Calculated properties

gas-phase ion-pair formation e⁻ + Ta(NtBu)(OH)2 → Ta(OH)2⁻ + NtBu⁺ (rearranged) + e⁻ by ωB97M-V//ωB97X-D3(BJ) (remark: not checked against measurements) -> thermochemical threshold at 0 K 11.19 eV
the gas-phase dissociative ionization e⁻ + HfCl3(OPh) → HfCl2(OPh) + Cl⁺ + 2 e⁻ by r2SCAN-D4//ωB97X-D3(BJ) (remark: not checked against measurements) -> thermochemical threshold at 0 K 18.31 eV
gas-phase dissociative ionization e⁻ + 1-C4F8 → CF2CFCF2CF2 + F⁺ + 2 e⁻, parent molecule: octafluoro-1-butene by ωB97M-V//ωB97X-D3(BJ) -> thermochemical threshold at 0 K 22.81 eV
polar dissociation of an isolated HfO(OH) molecule to HfO⁺ and OH⁻ by electron impact by PBE0-D3(BJ)//ωB97X-D3(BJ) (remark: not checked against measurements) -> thermochemical threshold at 0 K 10.95 eV
SbO₂⁺ + OH + 2e⁻ channel in electron ionization of gas-phase SbO₂(OH) by B2GP-PLYP-D3(BJ)//ωB97X-D3(BJ) (remark: not checked against measurements; a ground state's spin is unsure) -> thermochemical threshold at 0 K 13.15 eV
the gas-phase dissociative ionization e⁻ + HfF4(OH2) → HfF4 + H2O⁺ + 2 e⁻ by PBE0-D3(BJ)//ωB97X-D3(BJ) (remark: not checked against measurements) -> thermochemical threshold at 0 K 13.09 eV
the gas-phase dissociative electron attachment e⁻ + Hf(NMe2)(OH)3 → Hf(OH)3⁻ + NMe2 by PBE0-D3(BJ)//ωB97X-D3(BJ) (remark: not checked against measurements) -> thermochemical threshold at 0 K 3.39 eV
the gas-phase dissociative ionization e⁻ + SF → S⁺ + F + 2 e⁻ by ωB97M-V//ωB97X-D3(BJ) (remark: not checked against measurements) -> thermochemical threshold at 0 K 14.13 eV